formula	case	method	remark	result
a-Si3N4 with 4.3 NH2/nm² and 4.3 NH/nm²	etch step (*N)2(*NH)Si(OH) + H2O(g) → (*N)2Si(OH)2···*NH2 (H2O adding across the Si-N back bond (to *NH), with a neighbouring group of the surface as the proton's relay), the Si of the starting SiON₃ unit, with bonds of 1.64 Å to O and 1.71, 1.79, 1.86 Å to N, 1.16 nm² cell	rev-vdW-DF2//r²SCAN+rVV10	not checked against measurements; its edge-sharing tetrahedra may be unusually reactive; one patch of a glass that a learned potential made; one site of one small amorphous model; other bonds change too; the surface is metastable, as it has a lower form	reaction energy (from the separated reactants to the product) -2.34 eV
non-crystalline SiOₓ of composition x = 1.75 (Si40O70 cell)	reaction Si-O + HBr → Si-Br + H-O of one molecule with one Si-O bond, one typical site, bond length 1.63 Å, attacked Si bound to 3 O and 1 Si, leaving O bound to 2 Si with a bond angle of 147°	r²SCAN+rVV10	this method missed its lab check on reaction energies; the glass is a bond-switching model; the attacked bond doesn't fully break	reaction energy (from the free gas and the empty glass, negative if favourable) 1.17 eV
GaN(10-10) facet whose top Ga atoms each carry one NH2 and whose top N atoms each carry one H	etch step *Ga + *NH2 + HI(g) → *Ga-I + NH3(g) (HI turning NH2 into NH3), periodic slab with a lateral area of 0.99 nm²	HSE06-D3(BJ)//r²SCAN+rVV10	not checked against measurements	reaction energy (from the separated reactants to the separated products) -1.25 eV; reaction energy (from the separated reactants to the separated products, at the best site found) -1.35 eV
clean (001)-oriented slab of monoclinic ZrO2	etch step *OH + *OH → *O + H2O(g) (H2O forming from OH and a neighbouring OH; once the site has reacted with 2 HBr), lateral cell area of 1.07 nm²	RPBE//r²SCAN+rVV10	not checked against measurements; the initial surface may have a lower form; the product is barely a minimum; the surface is metastable, as it has a lower form	reaction energy (to the adsorbed products, before desorption) 0.01 eV
Si0.5Ge0.5(100)-(2×1), with one F on each dimer atom	etch step (*Ge)(*GeF)(*Si)SiF + F(g) → (*GeF)(*Si)SiF2 + *Ge• (F• breaking the Si-Ge back bond, from the Si side), at a site where one Si atom starts bonded to F at 1.59, Si at 2.36, Ge at 2.39, Ge at 2.47 Å, 1.22 nm² cell	HSE06-D3(BJ)//r²SCAN+rVV10 with a ωB97M-V cluster correction	not checked against measurements; its electronic state is in doubt; one random arrangement of the alloy	reaction energy (from the separated reactants to the product) -3.74 eV
hydrogen-passivated germanium (111) surface outside the reaction site	reaction Br* + H* → HBr(g) (recombinative desorption) at two neighbouring top atoms (Ge-Br and Sn-H), 1.25 nm² slab cell	rev-vdW-DF2//r²SCAN+rVV10	not checked against measurements	reaction energy (to the separated products) 1.71 eV
Ti(0001) with 0.8 I per nm² on its terrace	etch step *Ti + *I → TiI(g) (the Ti is an adatom, and takes I from the terrace), 1.19 nm² cell	r²SCAN+rVV10	not checked against measurements; r2SCAN+rVV10's magnetism here may be an artefact	reaction energy (to the adsorbed products, before desorption) -0.12 eV
reaction Al(acac)(CH3)2* → Al(CH3)2* + acac* on Al/Cu-terminated η2-CuAl(001) (axes b < c < a)	acac: acetylacetonate	optB88-vdW//rev-vdW-DF2	this method puts whole depositions too far uphill	reaction energy (each species adsorbed separately) 1.04 eV
reaction Hf(N(CH3)2)2CpN* → Hf(N(CH3)2)2(Cp)* + N* on Hf/N-terminated HfN(100)	-	RPBE//rev-vdW-DF2	this method puts whole depositions too far uphill	reaction energy (each species adsorbed separately) 2.02 eV
otherwise clean AlAs(001)-c(4×4)β	reaction C2H5* → H* + C2H4(g) (β-hydride elimination; the group's β H atom goes to the As atom that bore the alkyl) at the two atoms of one dimer (As-C2H5 and bare As), dimer at the centre of its block, simulation cell of 1.28 nm²	RPBE//r²SCAN+rVV10	not checked against measurements; other bonds change too; the surface rearranged as it relaxed	reaction energy (to the separated products) 0.90 eV; reaction energy (to the adsorbed products, before desorption) 1.02 eV; desorption energy of the gaseous product -0.13 eV
Si3H8* → SiH3SiH2* + SiH3* on tetragonal MoSi2(112) (Si-terminated) with 6.5 Br/nm² preadsorbed	simulation cell of 1.24 nm² in the surface plane	rev-vdW-DF2	not checked against measurements; the surface itself rearranges; the layer rearranges into a higher form than its reference, and a lower one may exist; the layer has a lower arrangement that the search missed	reaction energy (each species adsorbed separately) 0.11 eV
reaction CoH(tmeda)Cl* → Co(tmeda)Cl* + H* on Co(0001)	tmeda: tetramethylethylenediamine	rev-vdW-DF2	this method puts whole depositions too far uphill; a pose with a barely broken bond is lower	reaction energy (each species adsorbed separately) 0.09 eV
Si(100)(2×1) with two Cl atoms per dimer (one on each Si)	etch step (*Si)2(*SiCl)SiCl + FNO(g) → (*Si)(*SiCl)SiClF + *Si(NO) (FNO breaking the Si-Si back bond), periodic slab with a lateral area of 1.18 nm²	rev-vdW-DF2//r²SCAN+rVV10	not checked against measurements; other bonds change too	reaction energy (from the separated reactants to the product) -5.10 eV
silicon-rich a-SiN:H ([H] = 13 at.%, cell composition Si52N56H16)	reaction Si-H + HCl → Si-Cl + H2 of one molecule with one Si-H bond, representative 1.49 Å bond, attacked Si with 1 H, 1 N and 2 Si neighbours, leaving H with 1 Si neighbours	r²SCAN+rVV10	this method missed its lab check on reaction energies; the glass is a bond-switching model	reaction energy (from the free gas and the empty glass, with the by-product removed to the gas, negative if favourable) -0.25 eV
F-covered amorphous SiO2 (4.1 F atoms/nm²)	ligand transfer F* + Ga(NMe2)3 → NMe2* + GaF(NMe2)2, which hands NMe2 to a top Si atom (originally bonded to 3 O and 1 F), lateral cell area of 1.45 nm²	r²SCAN+rVV10	not checked against measurements; one patch of a glass that a learned potential made; other bonds change too; the surface is metastable, as it has a lower form	reaction energy (from the separated reactants to the separated products) 0.02 eV; reaction energy (from the separated reactants to the adsorbed products, before desorption) -1.01 eV; desorption energy of the gaseous product 1.03 eV
hydrogen-passivated germanium (110) surface outside the reaction site	reaction SnH3* + H* → SnH2* + H2(g) (elimination from an adsorbed fragment; the group's H leaves with the other site's H) at two bonded surface atoms (Ge-SnH3 and Ge-H), 1.36 nm² slab cell	RPBE//r²SCAN+rVV10	not checked against measurements	reaction energy (to the separated products) 0.78 eV; reaction energy (to the adsorbed products, before desorption) 0.79 eV; desorption energy of the gaseous product -0.01 eV
CHCCHCHO* + O* → CHCCHCO* + OH* step on the (100) surface of Rh	-	rev-vdW-DF2	not checked against measurements	reaction energy (each species adsorbed separately) 0.04 eV
reaction SiN(CH3)2* + H* → HN(CH3)2* + Si* on Ni/Si-terminated NiSi(010) (axes b < a < c)	-	rev-vdW-DF2	not checked against measurements	reaction energy (each species adsorbed separately) 0.29 eV
bare Ni(111)	reaction SiH2Cl2 → SiH2Cl* + Cl* (dissociative adsorption), 0.83 nm² cell	rev-vdW-DF2//r²SCAN+rVV10	not checked against measurements	reaction energy (from the separated reactants to the product) -2.06 eV
the reaction SiH2OC(CH3)(CHC(CH3)(O))* → SiHOC(CH3)(CHC(CH3)(O))* + H* on Ir(100)	-	RPBE//rev-vdW-DF2	not checked against measurements	reaction energy (each species adsorbed separately) -1.13 eV
the reaction Rh(Cp)* → Rh(cyclo[CCHCHCHCH])* + H* on Si-terminated MnP-type RhSi(011) (axes b < a < c) precovered with 15.2 Si per nm²	1.58 nm² cell	RPBE//rev-vdW-DF2	this method puts whole depositions too far uphill; the surface itself rearranges; an adsorbed state may be short-lived	reaction energy (each species adsorbed separately) -0.24 eV
amorphous Ta2O5	reaction Ta-O + HBr → Ta-Br + H-O of one molecule with one Ta-O bond, lowest found in a search over such bonds	rev-vdW-DF2 on r²SCAN+rVV10 geometries	the same calculation in r2SCAN+rVV10 missed its lab check on reaction energies; a learned potential made the glass; the search is unsure in glasses with a metal; the attacked bond doesn't fully break	reaction energy (from the free gas and the empty glass, negative if favourable) -0.19 eV
reaction cyclo[CH(SiI2)CHCHCHCH]* → cyclo[CH(SiI)CHCHCHCH]* + I* on Si-terminated ZrSi2(021) (axes c < a < b)	-	optB88-vdW//rev-vdW-DF2	not checked against measurements	reaction energy (each species adsorbed separately) -0.94 eV
reaction C2H5* → CH3* + CH2* on Si/Ti-terminated C54-TiSi2(131) (axes a < b < c)	-	RPBE//rev-vdW-DF2	not checked against measurements	reaction energy (each species adsorbed separately) 0.03 eV
the reaction MoOBr* → MoBr* + O* on Si-terminated Mo3Si(110) precovered with 8.9 O per nm²	1.35 nm² cell	rev-vdW-DF2	this method puts whole depositions too far uphill; the surface itself rearranges; the layer rearranges into a lower form than its reference; the layer has a lower arrangement that the search missed	reaction energy (each species adsorbed separately) -0.09 eV
the reaction Si2H6* → 2 SiH3* on Si-terminated TaSi2(10-12) precovered with 7.9 Br per nm²	1.53 nm² cell	r²SCAN+rVV10//rev-vdW-DF2	not checked against measurements; the surface itself rearranges; it may split as it lands; an adsorbed state may be short-lived; the layer has a lower arrangement that the search missed; may include a further rebuilding of the surface	reaction energy (each species adsorbed separately) 1.47 eV
Zr2Al2O7 with an amorphous structure	reaction Zr-O + HCl → Zr-Cl + H-O of one molecule with one Zr-O bond, for one 2.06 Å bond chosen for a low-energy transition state, attacked Zr bonded to 7 O, leaving O bonded to 1 Al and 2 Zr at 101° and 137° to that bond	rev-vdW-DF2 on r²SCAN+rVV10 geometries	the same calculation in r2SCAN+rVV10 missed its lab check on reaction energies; a learned potential made the glass; other bonds change too; the search is unsure in glasses with a metal; the molecule falls apart with no barrier; the attacked bond doesn't fully break	reaction energy (from the free gas and the empty glass, negative if favourable) 0.13 eV
the reaction CHCHNH2* → CHCHNH* + H* on Co/Si-terminated CoSi2(110)	-	RPBE//rev-vdW-DF2	not checked against measurements	reaction energy (each species adsorbed separately) -0.39 eV
the reaction AlClF* → AlF* + Cl* on Al-terminated D023-ZrAl3(110)	-	r²SCAN+rVV10//rev-vdW-DF2	this method puts whole depositions too far uphill	reaction energy (each species adsorbed separately) 0.21 eV
Si2H6(ads) → SiH3SiH2(ads) + H(ads) on Mo(321) at a Si precoverage of 5.4 nm⁻²	simulation cell of 1.11 nm² in the surface plane	optB88-vdW//rev-vdW-DF2	not checked against measurements; an adsorbate has partly split; it may split as it lands; a bond is so stretched that an adsorbate may be little more than its pieces	reaction energy (each species adsorbed separately) -0.68 eV
reaction N2H4* → 2 NH2* on Ru(0001) precovered with 1.3 chd per nm²	1.59 nm² cell, chd: 1,3-cyclohexadiene	optB88-vdW//rev-vdW-DF2	not checked against measurements; the search may have missed a lower arrangement of the layer	reaction energy (each species adsorbed separately) -1.82 eV
the reaction cyclo[CH(SiH3)CHCHCHCH]* → cyclo[CH(SiH2)CHCHCHCH]* + H* on Si/Ti-terminated Ti5Si3(0001)	-	RPBE//rev-vdW-DF2	not checked against measurements; the program warned about an electronic state	reaction energy (each species adsorbed separately) -0.93 eV